Crystal; Case; Theory; Remark; Spin-up channel area-specific resistance [fΩ m²]; Specific resistance for spin-down electrons [fΩ m²]
symmetric Σ5 [001] tilt grain boundary on the (210) plane of CsCl-type NiAl containing Co in place of Al; number of solute atoms per unit GB area = 5.45 nm⁻²; LDA + Landauer transport; "the same calculation in r2SCAN missed its lab check on pure metals' clean boundaries; what a magnetic solute adds depends strongly on the functional; may not be converged"; 2.00; 2.86
substitutional Mn on the Co sublattice at the Σ9 (221)[1-10] symmetric tilt boundary in fluorite CoSi2; number of solute atoms per unit GB area = 2.36 nm⁻²; r²SCAN + Landauer transport; "this method missed its lab check on pure metals' clean boundaries; a lower, rearranged form isn't counted; what a magnetic solute adds depends strongly on the functional; the functionals differ on the solute's moment; may not be converged"; 4.06; 3.03